Compound, Space group, Method, Remark, Mixing enthalpy with respect to F-43m SiC and F-43m SiGe [meV/atom]
Si2GeC, P-4m2, PET-OMat-S (machine-learned potential), doubtful: the cell and its end members may not have kept one structure, 407.1